[r2SCAN+rVV10] monoclinic FeKSSe [P2], V(Se)[0], 32-atom simulation cell: total magnetic moment per cell = 0.000 μB, highest spin magnetic moment among all atomic sites = 3.384 μB
[rVV10] MoOCl4 [I4], P substituting for O, 1 in 4: total magnetic moment per cell = 1 μB, highest spin magnetic moment among all atomic sites = 0.244 μB
[TM] fergusonite yttrium niobate, Gd(Nb), substitution level 1/4: total magnetic moment per cell = 5 μB, highest spin magnetic moment among all atomic sites = 6.686 μB
[LDA] tetragonal PdZr2S4 [I41/amd], Zr(Pd)[0], 28-atom simulation cell (remark: doubtful): total magnetic moment per cell = 0.006 μB
[LDA] rhombohedral Cu2MnTeO6 [R3], V(Cu)[0] (3-fold site), 40-atom simulation cell: total magnetic moment per cell = 5 μB, highest spin magnetic moment among all atomic sites = 2.374 μB
[PBE0] trigonal AlB2As3 [P3m1], Si(As) (next to 3 Al and 1 B), substitution level 1/27 (remark: doubtful): total magnetic moment per cell = 0.000 μB, highest spin magnetic moment among all atomic sites = 0.000 μB
[LDA] trigonal lutetium trihydride, V(H)[0] (next to 9 H and 3 Lu), 24-atom simulation cell (remark: doubtful): total magnetic moment per cell = 0.119 μB, highest spin magnetic moment among all atomic sites = 0.019 μB
[r2SCANh] cubic TlHgKTe [F-43m], Bi(Te), substitution level 1/8: total magnetic moment per cell = 1 μB, highest spin magnetic moment among all atomic sites = 0.260 μB
[SCAN+rVV10] NiAs-type MgTe [P63/mmc], Ti substituting for Mg, 1 in 36: total magnetic moment per cell = 2 μB, highest spin magnetic moment among all atomic sites = 1.505 μB
[LDA] orthorhombic Al3BP3As [Pmm2], Se(As), substitution level 1/4 (remark: doubtful): total magnetic moment per cell = 0.000 μB, highest spin magnetic moment among all atomic sites = 0.000 μB
[HSE] orthorhombic BiIn2RuO8 [Cmmm], V(O)[0] (next to 1 Bi, 1 In and 1 Ru), 24-atom simulation cell (remark: doubtful: the cells may be in different spin or electronic states, so their differences needn't come from the stated change): total magnetic moment per cell = 4 μB, highest spin magnetic moment among all atomic sites = 1.711 μB
[optB88-vdW] In2Ge2O7 [Fd-3m], Hg substituting for In, 1 in 8: total magnetic moment per cell = 1 μB, highest spin magnetic moment among all atomic sites = 0.116 μB
[PBEsol+SOC] cubic spinel zinc gallate, Co(Zn), substitution level 1/4: total magnetic moment per cell = 2.998 μB, highest spin magnetic moment among all atomic sites = 2.523 μB, largest single-atom μ_orb (magnitude) = 0.176 μB
[r2SCAN+D3(BJ)] orthorhombic Cd3Mg2Se2Te3 [Imm2], V(Cd)[0] (site 1 of 3), 30-atom simulation cell (remark: doubtful: the moment doesn't fit the electron count, so bands are partly filled on this k-mesh): total magnetic moment per cell = 1.478 μB, highest spin magnetic moment among all atomic sites = 0.291 μB
[GGA-PBEsol] Na2TlSbI6 [R3], Mg substituting for Na (site 1 of 2), 1 in 8: total magnetic moment per cell = 0.999 μB, highest spin magnetic moment among all atomic sites = 0.112 μB
[GGA-PBEsol] tetragonal Cs3H2F [I4/mmm], O(F), substitution level 1/5 (remark: doubtful: the moment doesn't fit the electron count, so bands are partly filled on this k-mesh): total magnetic moment per cell = 0.801 μB, highest spin magnetic moment among all atomic sites = 0.445 μB